r2SCAN meta-GGA gives Ga4Ir3MgSr2 (P-4m2) a N(E_F) of 0.52 per eV per atom.

r2SCAN meta-GGA predicts that In3Ir2 (Immm) has a bulk elastic modulus of 141 GPa.

r2SCAN meta-GGA gives PdMn2Te4 (C2/m) an elastic modulus c11 of 85.5 GPa, an elastic modulus c12 of 44.2 GPa, an elastic modulus c13 of 37.9 GPa, an elastic modulus c22 of 85.6 GPa, an elastic modulus c23 of 35.8 GPa and an elastic modulus c33 of 88.5 GPa.

r2SCAN meta-GGA gives NiNb4C2 (Cmcm) a volume-normalized absorption cross section of a small nanosphere in water (400–700 nm) of 12 μm²/μm³ and a volume-normalized absorption cross section of a small nanosphere in water (700–1350 nm) of 4.7 μm²/μm³.

r2SCAN meta-GGA predicts that TiP-type ZrAs (P63/mmc) has a volume-normalized absorption cross section of a small nanosphere in water (400–700 nm) of 17 μm²/μm³ and a volume-normalized absorption cross section of a small nanosphere in water (700–1350 nm) of 5.6 μm²/μm³.

r2SCAN meta-GGA predicts that Rb2RhI6O18 (R-3) has a principal EFG component V_zz at the I site of -54.4 ×10²¹ V/m², an iodine electric field gradient (EFG) asymmetry parameter of 0.30, a modulus of the iodine nuclear quadrupole coupling e²Qq/h of 906 MHz and a highest NQR transition frequency for I of 267 MHz.

r2SCAN+SOC gives C12H8S4 (P-1) a valence-band spin splitting Δ_v of 0.00 meV, a valence-band spin-splitting coefficient α of 0.00 eV Å, a conduction-band spin splitting of 0.00 meV and a conduction-band spin-splitting coefficient α of 0.00 eV Å.

r2SCAN meta-GGA gives Pt2Ca5 (C2/c) a rigidity modulus of 18.4 GPa, an E-modulus of 47.5 GPa, a Poisson ratio of 0.29, a density of 4.82 g/cm^3, a K of 37.9 GPa and a Ranganathan–Ostoja-Starzewski anisotropy index of 0.45.

r2SCAN meta-GGA predicts that Co2GdGe2 (I4/mmm) has an average Bader volume of Gd of 16.8 Å3, an average Bader volume of Co of 13.4 Å3 and an average Bader volume of Ge of 17.5 Å3.

r2SCAN meta-GGA predicts that Rh2ZnIn2 (Immm) has a mean atomic volume of 17.2 A^3/atom.

r2SCAN meta-GGA gives Sc5Rh4Ga (P4/mmm) a bulk elastic modulus of 132 GPa.

r2SCAN+rVV10 gives Hg3AuBr (R-3m) a DOS at E_F with SOC of 0.17 per eV per atom.

r2SCAN meta-GGA gives Sn2Cu2Ba (C2/m) a wavelength at the reflectance minimum of 690 nm and a R at the reflectance dip of 45 %.

r2SCAN meta-GGA predicts that Cu5Pd6Ge (Immm) has a volume-normalized absorption cross section of a small nanosphere in water (400–700 nm) of 21 μm²/μm³ and a volume-normalized absorption cross section of a small nanosphere in water (700–1350 nm) of 4.4 μm²/μm³.

r2SCAN meta-GGA gives Be2RbP3O10 (C2/c) a P–O nearest-neighbor distance of 1.50 Å, a Be–O nearest-neighbor distance of 1.60 Å and a Rb–O nearest-neighbor distance of 2.98 Å.

HSE06 hybrid DFT predicts that MnCoAsO6 (C2/c) has a computed E_g^dir of 2.16 eV.

r2SCAN meta-GGA predicts that KOH (P21/c) has an n-type DOS effective mass of 0.46 m_0, a 300 K effective density of conduction-band states N_C of 7.9e+18 cm^-3, a ΔE to next CB of 1.98 eV, an effective mass (holes) of 2.8 m_0, a m_dh* of 4.9 m_0 and an effective density of states in the valence band at 300 K of 2.7e+20 cm^-3.

r2SCAN+rVV10 gives Yb3CeS6 (P21/m) a mean atomic volume of 22.6 A^3/atom.

r2SCAN meta-GGA predicts that RhCrCe2P2O2 (P-4m2) has a mean atomic volume of 16.3 A^3/atom.

r2SCAN meta-GGA predicts that AlGa2Pt4Ca (R-3m) has an ε_2^inter(3 eV) of 7.6 and an ε_2^inter(5 eV) of 5.9.

r2SCAN meta-GGA predicts that TiCu2AgS4 (I-42m) has an average net Bader charge per Ag atom of 0.47 e, an average net Bader charge per Cu atom of 0.64 e, an average net Bader charge per Ti atom of 1.77 e and an average net Bader charge per S atom of -0.88 e.

r2SCAN+rVV10 predicts that C13H12O4 (P21) has a ΔH_f of -0.26 eV/atom.

r2SCAN+rVV10 gives CoTaTe4 (Pmn21) an elastic modulus c44 of 8.7 GPa, an elastic modulus c55 of 15.6 GPa and an elastic modulus c66 of 40.4 GPa.

r2SCAN+rVV10 gives AlPdCaBa (R3m) a Re(ε) at 633 nm of -9.6 and an imaginary part of the relative permittivity at 633 nm of 7.1.